Simulation summary

rev-vdW-DF2 predicts that In at the Mo position in MoWSTe3 (space group P3m1) (1 in every 4 substituted) has a lattice parameter a of 3.521 Å, a length of lattice vector c of 13.46 Å, an average of the 6 shortest interatomic distances from the doping site of 2.787 Å and a relative change in volume per atom of 3.453 %. PBE+D3(BJ) predicts that Sn5MgO6 (space group Cm) has a lattice parameter a of 10.83 Å, a cell parameter along the b axis of 5.431 Å and a length of lattice vector c of 7.182 Å. DFT (PBEsol) predicts that S at the P position in Ga2NP (space group R3m) (1 in every 7 substituted) has a lattice parameter a of 3.517 Å, a length of lattice vector c of 17.51 Å, an average of the 4 shortest interatomic distances from the doping site of 2.340 Å and a relative change in volume per atom of 0.565 %. PBE+D3(BJ) predicts that O substituting for N (site 1 of 2) in AsPN2F4 (space group Cm) (1 in 6) has a lattice parameter a of 5.616 Å, a cell parameter along the b axis of 8.688 Å, a length of lattice vector c of 4.979 Å, an average of the 2 shortest interatomic distances from the doping site of 1.840 Å and a relative change in volume per atom of 2.373 %. DFT (PBEsol) gives Cu at the Ni position (7-fold site) in PbNi4CaSi2 (space group P-6m2) (1 in every 16 substituted) a lattice parameter a of 3.903 Å, a length of lattice vector c of 9.459 Å, an average of the 7 shortest interatomic distances from the doping site of 2.476 Å and a relative change in volume per atom of 0.425 %. DFT (PBE) gives Ti2ZrBa3O9 (space group Amm2) a lattice parameter a of 12.10 Å, a cell parameter along the b axis of 5.899 Å and a length of lattice vector c of 5.953 Å. DFT (PBE) gives Hg substituting for Sc (site 2 of 3) in InSc3Al2N6 (space group P3m1) (1 in 9) a lattice parameter a of 3.403 Å, a length of lattice vector c of 16.36 Å, an average of the 4 shortest interatomic distances from the doping site of 2.277 Å and a relative change in volume per atom of 1.430 %. DFT (r2SCAN) predicts that TiHfSi3Ge (space group Cm) has a lattice parameter a of 7.235 Å, a cell parameter along the b axis of 7.254 Å and a length of lattice vector c of 7.368 Å. DFT (PBEsol) predicts that rock salt NaF (space group Fm-3m) has a lattice parameter a of 4.629 Å, a theoretical density of 2.812 g cm⁻³, a nearest-neighbor distance averaged over all atoms of 2.314 Å and an average distance d_avg from Na to the 6 nearest atoms of 2.314 Å. Experimentally, it has a = 4.61 Å (rocksalt) and a density of 2.8021 g/cm³ (villiaumite, X-ray). DFT (PBE) gives Bi at the Si position in Mg2GeSiN4 (space group Pc) (1 in every 4 substituted) a lattice parameter a of 5.212 Å, a cell parameter along the b axis of 6.629 Å, a length of lattice vector c of 5.583 Å, an average of the 4 shortest interatomic distances from the doping site of 2.215 Å and a relative change in volume per atom of 5.480 %. DFT (r2SCAN) gives a substitutional Si dopant in Al (space group Fm-3m) (1 in every 27 substituted) a lattice parameter a of 3.983 Å, an average of the 12 shortest interatomic distances from the doping site of 2.811 Å and a relative change in volume per atom of -0.458 %. DFT (PBE) predicts that F at the O position (next to 2 Zr) in ZrHfBa2O6 (space group P4/mmm) (1 in every 18 substituted) has a lattice parameter a of 5.962 Å, a length of lattice vector c of 4.250 Å, an average of the 2 shortest interatomic distances from the doping site of 2.245 Å and a relative change in volume per atom of 0.638 %. DFT (PBE) predicts that Al at the Si position (site 3 of 4) in SiO2 (space group P1) (1 in every 16 substituted) has a lattice parameter a of 4.958 Å, a cell parameter along the b axis of 7.189 Å, a length of lattice vector c of 7.167 Å, an average of the 4 shortest interatomic distances from the doping site of 1.753 Å and a relative change in volume per atom of 1.499 %. DFT (r2SCAN) predicts that Ga3PAs2 (space group Cm) has a lattice parameter a of 6.849 Å, a cell parameter along the b axis of 11.86 Å, a length of lattice vector c of 6.850 Å and a β (conventional cell) of 109.5 deg. DFT (PBE) gives Li at the Ge position (site 1 of 3) in SnGe3C4 (space group Pm) (1 in every 12 substituted) a lattice parameter a of 5.747 Å, a cell parameter along the b axis of 3.344 Å, a length of lattice vector c of 6.071 Å, an average of the 3 shortest interatomic distances from the doping site of 2.180 Å and a relative change in volume per atom of 0.729 %. DFT (PBEsol) predicts that Mo at the Ti position in NbTiH4 (space group R-3m) (1 in every 4 substituted) has a lattice parameter a of 3.144 Å, a length of lattice vector c of 15.41 Å, an average of the 8 shortest interatomic distances from the doping site of 1.896 Å and a relative change in volume per atom of -0.204 %.